Simulation summary

LiLa2FeO6 [R-3, No. 148], substitutional Cr on the Li site (Cr_Li), 1 out of 4 by HSE06 (remark: not the ground state) -> calculated E_LUMO − E_HOMO 2.078 eV, total magnetic moment per cell 17 Bohr magnetons, highest spin moment of any atom 3.460 Bohr magnetons
Cu2HgSnSe4 [Pmn21], Pb substituting for Sn, 1 in 4 by r²SCAN (remark: doubtful: the k-points may have missed a band edge, or a crossing of bands) -> calculated E_LUMO − E_HOMO 0.049 eV
Sc5Al3N8 [P4mm], neutral Sc vacancy (site 1 of 4), 32-atom cell by HSE06 -> calculated E_LUMO − E_HOMO 0.000 eV
CaV2O6 [C2/m, No. 12], substitutional Ge on the O site (Ge_O) (site 3 of 3), 1 out of 18 by HSE06 -> calculated E_LUMO − E_HOMO 2.643 eV, total magnetic moment per cell 4 Bohr magnetons
ZnGa2SnN4 [Pmm2, No. 25], neutral N self-interstitial (N_i), supercell of 32 atoms by HISS -> calculated E_LUMO − E_HOMO 1.118 eV, total magnetic moment per cell 1 Bohr magnetons, highest spin moment of any atom 0.243 Bohr magnetons
LuVO4 [C2/c, No. 15], substitutional Y on the vanadium site (Y_V), 1 out of 4 by r2SCAN+D3(BJ)-ATM -> calculated E_LUMO − E_HOMO 0.626 eV
monoclinic MgWO4, substitutional Ag on the W site (Ag_W), 1 out of 4 by DSH -> calculated E_LUMO − E_HOMO 2.597 eV, total magnetic moment per cell 1 Bohr magnetons, highest spin moment of any atom 0.697 Bohr magnetons
In2Ti2O7 [C2/m, No. 12], substitutional P on the O site (P_O) (2-fold site), 1 out of 21 by SOGGA11 -> calculated E_LUMO − E_HOMO 0.731 eV